Calculated properties

Compound  Space group  Theory  Result  experimental value
monoclinic CdZnHgSe₃  Cc  Stillinger-Weber (force field)  shear modulus (VRH average) 25.76 GPa; VRH-averaged elastic modulus E 67.15 GPa; maximum phonon frequency at Γ (simulation cell) 309.9 1/cm; mixing enthalpy with respect to Cc HgZn₂Se₃ and Cc HgCd₂Se₃ 3.855 meV per atom; isotropic Poisson ratio (VRH) 0.303; longitudinal sound velocity vl (polycrystalline) 3.740 km s⁻¹  -
cubic FeAlSc₆O₂  Fm3̄m  MACE-MPA-0 (machine-learned potential)  shear modulus (VRH average) 48.79 GPa; VRH-averaged elastic modulus E 121.8 GPa; maximum phonon frequency at Γ (simulation cell) 369.2 1/cm; isotropic Poisson ratio (VRH) 0.248; longitudinal sound velocity vl (polycrystalline) 6.258 km s⁻¹; transverse sound velocity vt of the polycrystalline aggregate 3.621 km s⁻¹  -
CdGaBiTe2Se2  C2  SevenNet-l3i5 (machine-learned potential)  shear modulus (VRH average) 8.06 GPa; VRH-averaged elastic modulus E 21.84 GPa; maximum phonon frequency at Γ (simulation cell) 195.6 1/cm; isotropic Poisson ratio (VRH) 0.354; longitudinal sound velocity vl (polycrystalline) 2.354 km s⁻¹; transverse sound velocity vt of the polycrystalline aggregate 1.118 km s⁻¹  -
cubic PdTiBa₂O₆  Fm3̄m  r2SCAN  shear modulus (VRH average) 100.3 GPa; VRH-averaged elastic modulus E 251.4 GPa; stiffness matrix element C11 294.9 GPa; stiffness matrix element C12 107.4 GPa; stiffness matrix element C44 105.0 GPa  -
monoclinic AlGa₃Ca₂  Cm  PET-OMAD-S (machine-learned potential)  shear modulus (VRH average) 32.33 GPa; VRH-averaged elastic modulus E 80.17 GPa; isotropic Poisson ratio (VRH) 0.240; longitudinal sound velocity vl (polycrystalline) 4.729 km s⁻¹; transverse sound velocity vt of the polycrystalline aggregate 2.766 km s⁻¹; elastic-constant Debye temperature TD 332.5 K  -
trigonal In₂CdPt₉  P3̄m1  PET-OMAD-S (machine-learned potential)  shear modulus (VRH average) 58.39 GPa; VRH-averaged elastic modulus E 159.5 GPa; maximum phonon frequency at Γ (simulation cell) 185.1 1/cm; mixing enthalpy with respect to Pm3̄m Pt₃In and Pm3̄m Pt₃Cd 2.161 meV per atom; isotropic Poisson ratio (VRH) 0.366; longitudinal sound velocity vl (polycrystalline) 3.883 km s⁻¹  -
hexagonal GaPdV  P6̄2m  MACE-MPA-0 (machine-learned potential)  shear modulus (VRH average) 48.24 GPa; VRH-averaged elastic modulus E 128.0 GPa; stiffness matrix element C11 222.7 GPa; stiffness matrix element C12 117.5 GPa; stiffness matrix element C13 62.49 GPa; stiffness matrix element C33 191.1 GPa  -
rhombohedral NbAl₂LiO₆  R3  MACE-MPA-0 (machine-learned potential)  shear modulus (VRH average) 71.75 GPa; VRH-averaged elastic modulus E 183.6 GPa; stiffness matrix element C11 279.4 GPa; stiffness matrix element C12 124.5 GPa; stiffness matrix element C13 57.28 GPa; stiffness matrix element C33 232.1 GPa  -
monoclinic rhodium diarsenide  P2₁/c  PET-OMAD-S (machine-learned potential)  shear modulus (VRH average) 74.73 GPa; VRH-averaged elastic modulus E 189.4 GPa; isotropic Poisson ratio (VRH) 0.267; longitudinal sound velocity vl (polycrystalline) 5.378 km s⁻¹; transverse sound velocity vt of the polycrystalline aggregate 3.031 km s⁻¹; elastic-constant Debye temperature TD 388.9 K  -
hexagonal Ga₃PdSr₂  P6̄m2  PET-OMat-S (machine-learned potential)  shear modulus (VRH average) 19.19 GPa; VRH-averaged elastic modulus E 49.53 GPa; stiffness matrix element C11 87.03 GPa; stiffness matrix element C12 41.68 GPa; stiffness matrix element C13 29.36 GPa; stiffness matrix element C33 33.94 GPa  -
monoclinic Bi₄SeTe₅  C2/m  rVV10  shear modulus (VRH average) 19.27 GPa; VRH-averaged elastic modulus E 48.61 GPa; maximum phonon frequency at Γ (simulation cell) 137.5 1/cm; isotropic Poisson ratio (VRH) 0.261  -
tetragonal Zn₂FeZr₃  P4/mmm  PET-OMat-S (machine-learned potential)  shear modulus (VRH average) 25.94 GPa; VRH-averaged elastic modulus E 72.21 GPa; stiffness matrix element C11 151.0 GPa; stiffness matrix element C12 88.39 GPa; stiffness matrix element C13 99.61 GPa; stiffness matrix element C33 128.1 GPa  -
cubic Ag₄AlCa  F4̄3m  MACE-MPA-0 (machine-learned potential)  shear modulus (VRH average) 16.69 GPa; VRH-averaged elastic modulus E 45.78 GPa; stiffness matrix element C11 75.94 GPa; stiffness matrix element C12 51.05 GPa; stiffness matrix element C44 20.32 GPa; isotropic Poisson ratio (VRH) 0.371  -
Sc2InAlN4  P2/m  SG4  shear modulus (VRH average) 131.0 GPa; VRH-averaged elastic modulus E 326.2 GPa; isotropic Poisson ratio (VRH) 0.245; longitudinal sound velocity vl (polycrystalline) 8.395 km s⁻¹; transverse sound velocity vt of the polycrystalline aggregate 4.879 km s⁻¹  -
tetragonal Cs₂Ca₂AsBi  P4mm  PBEsol  shear modulus (VRH average) 9.97 GPa; VRH-averaged elastic modulus E 25.34 GPa; stiffness matrix element C11 38.98 GPa; stiffness matrix element C12 6.01 GPa; stiffness matrix element C13 11.82 GPa  -
trigonal Rb₃ClI₂  P3̄m1  MACE-MPA-0 (machine-learned potential)  shear modulus (VRH average) 5.57 GPa; VRH-averaged elastic modulus E 14.33 GPa; stiffness matrix element C11 18.33 GPa; stiffness matrix element C12 7.11 GPa; stiffness matrix element C13 8.56 GPa; stiffness matrix element C33 15.18 GPa  -
monoclinic In₂TlSc₃Te₆  C2/m  HSE06  shear modulus (VRH average) 21.79 GPa; VRH-averaged elastic modulus E 53.99 GPa; maximum phonon frequency at Γ (simulation cell) 240.6 1/cm; mixing enthalpy with respect to R3̄m ScInTe₂ and R3̄m ScTlTe₂ 0.541 meV per atom; isotropic Poisson ratio (VRH) 0.239; longitudinal sound velocity vl (polycrystalline) 3.281 km s⁻¹  -
orthorhombic Hg₅S₂Se₂Te  Imm2  PET-MAD-S 1.6 (machine-learned potential)  shear modulus (VRH average) 12.99 GPa; VRH-averaged elastic modulus E 35.70 GPa; isotropic Poisson ratio (VRH) 0.374; longitudinal sound velocity vl (polycrystalline) 2.904 km s⁻¹; transverse sound velocity vt of the polycrystalline aggregate 1.303 km s⁻¹; elastic-constant Debye temperature TD 141.8 K  -
Pb7STe6  R-3m  MACE-MPA-0 (machine-learned potential)  shear modulus (VRH average) 20.63 GPa; VRH-averaged elastic modulus E 52.63 GPa; stiffness matrix element C11 65.28 GPa; stiffness matrix element C12 22.15 GPa; stiffness matrix element C13 30.19 GPa; stiffness matrix element C33 55.82 GPa  -
tetragonal Ag₂MgSiSe₄  I4̄2m  PBEsol  shear modulus (VRH average) 14.74 GPa; VRH-averaged elastic modulus E 40.70 GPa; stiffness matrix element C11 69.16 GPa; stiffness matrix element C12 51.25 GPa; stiffness matrix element C13 49.73 GPa  -
monoclinic Al₂AgS₃I  Cm  PET-MAD-S 1.6 (machine-learned potential)  shear modulus (VRH average) 18.88 GPa; VRH-averaged elastic modulus E 48.94 GPa; isotropic Poisson ratio (VRH) 0.296; longitudinal sound velocity vl (polycrystalline) 4.188 km s⁻¹; transverse sound velocity vt of the polycrystalline aggregate 2.254 km s⁻¹; elastic-constant Debye temperature TD 257.7 K  -
NbNi  P4/nmm  PET-OMat-S (machine-learned potential)  shear modulus (VRH average) 45.60 GPa; VRH-averaged elastic modulus E 126.2 GPa; stiffness matrix element C11 221.4 GPa; stiffness matrix element C12 200.1 GPa; stiffness matrix element C13 129.6 GPa; stiffness matrix element C33 265.4 GPa  NbNi (amorphous): Young's modulus = 132 GPa (298 K)
cubic Na₈Se₃O  Pm3̄m  LDA  shear modulus (VRH average) 16.66 GPa; VRH-averaged elastic modulus E 42.64 GPa; maximum phonon frequency at Γ (simulation cell) 264.9 1/cm; isotropic Poisson ratio (VRH) 0.280; longitudinal sound velocity vl (polycrystalline) 4.397 km s⁻¹; transverse sound velocity vt of the polycrystalline aggregate 2.432 km s⁻¹  -
orthorhombic Pb₂CdSSe₂  Cmc2₁  PET-MAD-S 1.6 (machine-learned potential)  shear modulus (VRH average) 13.53 GPa; VRH-averaged elastic modulus E 33.80 GPa; maximum phonon frequency at Γ (simulation cell) 252.6 1/cm; isotropic Poisson ratio (VRH) 0.249; longitudinal sound velocity vl (polycrystalline) 2.400 km s⁻¹; transverse sound velocity vt of the polycrystalline aggregate 1.388 km s⁻¹  -